With SevenNet-l3i5 (machine-learned potential), we obtain for a neutral palladium-site vacancy in LaPd2O4 (space group I4_1/a) (28 atoms per supercell, pure elements as reference) an energy of formation of 2.99 eV.
Calculations on a neutral Mn-on-Zn antisite in Mn2ZnC (space group P63/mmc) (32-atom cell, from the pure elements) with rMS-RPBEl (remark: doubtful: it includes the strain energy of another functional's geometry) yield an energy of formation of 0.46 eV.
Calculations on a neutral aluminum-site vacancy (next to 3 Ag and 9 Al) in Ag2Al3 (space group R-3m) (supercell size: 35 atoms, chemical potential limit: Al-rich) with MACE-MPA-0 (machine-learned potential) yield an energy of formation of 0.60 eV.
With r2SCAN, we obtain for neutral rhodium on the scandium site in ScRh2NiB (space group P4/mmm) (30 atoms per supercell, pure elements as reference) an energy of formation of 5.06 eV.
Calculations on neutral oxygen in an interstitial position in Sc6AsP2Sb3 (space group C2/m) (36 atoms per supercell, pure elements as reference) with BEEF-vdW (remark: doubtful: it includes the strain energy of another functional's geometry) yield an energy of formation of -1.87 eV.
Calculations on a neutral hydrogen-site vacancy in SrHOI (space group C2/m) (32 atoms per supercell, pure elements as reference) with PBEsol yield an energy of formation of 3.02 eV.
Calculations on a neutral Sn-on-Te antisite (next to 2 Ba and 4 Sn) in BaSn2Te3 (space group Pmc21) (24-atom cell, from the pure elements) with MACE-MPA-0 (machine-learned potential) yield an energy of formation of 1.39 eV.
Calculations on a neutral bromine-site vacancy in Cs2TeCl4Br2 (space group I4/mmm) (36 atoms per supercell, pure elements as reference) with PBEsol yield an energy of formation of 1.72 eV.